Calculated properties

With HISS, we obtain for tetragonal Ir2CoAl3 (P4/mmm) (remark: without LO-TO splitting) an ω_max(Γ) of 427 cm⁻¹.
Calculations on trigonal W3Cu2Al3 (P3m1) with PET-OMat-S (machine-learned potential) yield a formation energy from the elements of 0.2 eV/atom.